DFT results

r²SCAN+rVV10 gives CaCuScTe3 [Cmcm] an elastic constant (C44) of 0.0 GPa, an elastic constant (C55) of 26.9 GPa and an elastic constant (C66) of 34.8 GPa.
r²SCAN+U+rVV10 predicts that CoHPO3·H2O [Pca21] has an elastic constant (C11) of 145 GPa, an elastic constant (C12) of 28.0 GPa, an elastic constant (C13) of 47.2 GPa, an elastic constant (C22) of 68.6 GPa, an elastic constant (C23) of 20.6 GPa and an elastic constant (C33) of 113 GPa.
r²SCAN+U predicts that bartelkeite (PbFeGe3O7(OH)2·H2O) has an elastic constant (C44) of 42.2 GPa, an elastic constant (C55) of 44.5 GPa, an elastic constant (C66) of 45.1 GPa, an elastic constant (C15) of -4.5 GPa, an elastic constant (C25) of -6.0 GPa and an elastic constant (C35) of 7.9 GPa.
r²SCAN+U gives potassium nickel trichloride [P6_3cm] an elastic constant (C11) of 34.8 GPa, an elastic constant (C12) of 13.2 GPa, an elastic constant (C13) of 10.6 GPa, an elastic constant (C33) of 53.7 GPa and an elastic constant (C44) of 5.2 GPa.
r2SCAN gives alpha-potassium gadolinium tungstate an elastic constant (C46) of -15.2 GPa.
r2SCAN predicts that Au3 La1 Zn4 [P4/mmm] (remark: elastically unstable) has an elastic constant (C11) of 91.6 GPa, an elastic constant (C12) of 96.4 GPa, an elastic constant (C13) of 89.7 GPa, an elastic constant (C33) of 115 GPa, an elastic constant (C44) of 17.4 GPa and an elastic constant (C66) of 5.4 GPa.
r2SCAN predicts that Ge1 Ru1 Si1 Y2 [C2/m] has an elastic constant (C11) of 169 GPa, an elastic constant (C12) of 75.1 GPa, an elastic constant (C13) of 49.7 GPa, an elastic constant (C22) of 189 GPa, an elastic constant (C23) of 69.9 GPa and an elastic constant (C33) of 202 GPa.
r2SCAN gives calcium aluminum pentahydride [P2_1/c] an elastic constant (C11) of 99.6 GPa, an elastic constant (C12) of 20.9 GPa, an elastic constant (C13) of 35.2 GPa, an elastic constant (C22) of 86.5 GPa, an elastic constant (C23) of 15.5 GPa and an elastic constant (C33) of 105 GPa.
r2SCAN predicts that Au1 In2 Mg1 [Cmcm] has an elastic constant (C44) of 27.2 GPa, an elastic constant (C55) of 42.0 GPa and an elastic constant (C66) of 9.7 GPa.
r²SCAN+U predicts that F9 Fe2 Sc1 [P-3m1] has an elastic constant (C11) of 172 GPa, an elastic constant (C12) of 60.6 GPa, an elastic constant (C13) of 92.8 GPa, an elastic constant (C33) of 141 GPa, an elastic constant (C44) of 88.2 GPa and an elastic constant (C14) of -45.4 GPa.
r2SCAN gives ZnSnF4 [P1] an elastic constant (C11) of 47.7 GPa, an elastic constant (C12) of 21.0 GPa, an elastic constant (C13) of 10.8 GPa, an elastic constant (C22) of 63.1 GPa, an elastic constant (C23) of 6.3 GPa and an elastic constant (C33) of 48.6 GPa.
r2SCAN predicts that PbBiO(PO4) [P-1] has an elastic constant (C45) of 16.9 GPa, an elastic constant (C46) of 1.4 GPa and an elastic constant (C56) of 4.7 GPa.
r2SCAN gives Ag1 Ba2 Zn1 [Amm2] an elastic constant (C44) of 10.0 GPa, an elastic constant (C55) of 10.1 GPa and an elastic constant (C66) of 7.2 GPa.
r2SCAN gives Ba1 Ge3 O9 Sr2 [P-1] an elastic constant (C45) of 0.3 GPa, an elastic constant (C46) of -0.6 GPa and an elastic constant (C56) of -4.9 GPa.
r2SCAN gives P1 W3 [I-42m] an elastic constant (C11) of 439 GPa, an elastic constant (C12) of 250 GPa, an elastic constant (C13) of 231 GPa, an elastic constant (C33) of 483 GPa, an elastic constant (C44) of 107 GPa and an elastic constant (C66) of 152 GPa.
r2SCAN gives Mg8Pd2Au [C2/m] an elastic constant (C46) of 2.8 GPa.